- lead bromide (PbBr$_{2}$), atomically thin sheet: DFT-LDA (remark: doubtful) reciprocal of the direction-averaged inverse hole effective mass 1.414 m_e
- Li$_{2}$HgSiTe$_{4}$ [I$\bar{4}$2m, No. 121]: MACE-MPA-0+D3(BJ) (machine-learned potential) elastic stiffness c44 11.57 GPa, Poisson's ratio (Hill) 0.358, polycrystalline longitudinal sound velocity 2.833 km/s, transverse sound velocity v$_{t}$ of the polycrystalline aggregate 1.331 km/s, elastic-constant Debye temperature T$_{D}$ 144.3 K